Computed values

Within HSEsol, Al1 C4 Ti1 V2(010) in C2/m (4.4 Å film) (remark: doubtful: the cells may differ in a second way, such as a distortion that only some of them made, so their differences needn't come from the stated change) is found to have a work function of 4.68 eV.
A neutral Ge vacancy (site 13 of 13) in SnGe13 in R3m (42-atom cell) was studied in DFT-r2SCAN (remark: doubtful), where its total spin magnetic moment of the cell equals 0.217 μ_B and its largest local magnetic moment (spin contribution) equals 0.028 μ_B.
Co1 Fe1 Mn2(11-20) in R3m (4.9 Å film) was studied in MEAM (force field), where its surface energy per unit area equals 1.82 J m-2.
Within DFT-r2SCAN, Ru5 Si3 in P63/mcm is found to have a density of states within about 0.4 eV of the Fermi energy of 0.646 states/eV per atom.
Hg2 S1 Te3 Zn2 in Cm was studied in DFT-HSE06, where its calculated largest energy gap near the Fermi level equals 0.660 eV and its calculated energy separation between the highest filled and lowest empty states equals 0.660 eV.
Cd3 Se1 Sn2 Te4 in I4/mmm was studied in DFT-PBEsol, where its atomic volume equals 27.7 Å³ per atom.
Within rev-vdW-DF2, a selenium-on-iodine substitution (site 2 of 3) in Ge3 I5 La6 in P-1 (1 in 10) (remark: doubtful: it includes the strain energy of another functional's geometry) is found to have a ΔE_sub of 0.52 eV.
Within r2SCAN-L, the neutral nickel vacancy in Hf3 Ni4 Si4 in Immm (33-atom cell) is found to have a density of states within about 0.4 eV of the Fermi energy of 0.399 states/eV per atom.
Al1 Ga1 Lu2 Se2 Te6 Zn2 in P1 was studied in DFT-r2SCAN, where its hole effective mass (harmonic mean over directions) equals 0.786 mₑ and its alloy formation enthalpy from the P1 parent compounds ZnLuAlSeTe3 and ZnLuGaSeTe3 equals -0.020 meV per atom.
Within DFT-PBEsol, the (110) surface of Mg2LaPd in Cmcm (11.9 Å film) is found to have a work function of 3.60 eV.
potassium fluorogermanate(110) in Fm-3m (5.8 Å film) was studied in DFT-HSE06, where its electron affinity equals 1.54 eV.
Within LAK, MgV4AlC2 in P-6m2 is found to have a density of states within about 0.4 eV of the Fermi energy of 0.607 states/eV per atom.